DFT results

compound	space group	functional	net spin moment [μB/atom]
MnSeTe	No. 156	mBEEF	1.0